Calculated properties

[r2SCAN+rVV10 shifted to the HSE06 gap] ClITl (I4/mmm, tetragonal): computed onset above band gap = 0.23 eV, onset of direct absorption at 10 per μm = 2.91 eV, direct absorption at 589 nm = 0.00 per μm, efficiency of an ideal solar cell 0.5 μm thick by direct absorption = 8.5 %
[r2SCAN+rVV10] Ba2Mn2OSb2 (P63/mmc, hexagonal): electrons per atom (filled shells, Sb 5p) = 4.6, band centre from the valence band top (filled shells, Sb 5p) = -1.49 eV, electrons per atom (filled shells, O 2p) = 5.2, band centre from the valence band top (filled shells, O 2p) = -3.81 eV
[r2SCAN+rVV10] Ba2SrYS4 (P2/m): nearest neighbours (Y–S) = 2.82 Å, nearest neighbours (Sr–S) = 2.96 Å, nearest neighbours (Ba–S) = 3.10 Å
[r2SCAN] La3Y2Sn3 (P63/mcm): mean spins with what they induce (La) = 0.62 μB, mean spins with what they induce (Y) = 0.38 μB